Formula  Functional  Remark  Reaction energy relative to isolated adsorbed species, without coadsorbate interactions [eV]
dissociation of adsorbed cyclo[CH$_{2}$CH$_{2}$CHCHCH] into adsorbed CpH and H on the Al/Rh-terminated RhAl(110) surface  r2SCAN+rVV10//rev-vdW-DF2  not checked against measurements  -0.53